## LaSnP2 (P4/mmm)
PBEsol results
remark: doubtful: the cell and its end members may not have kept one structure
excess enthalpy over a mechanical mixture of Fm-3m SnP and Fm-3m LaP: 151.8 meV/atom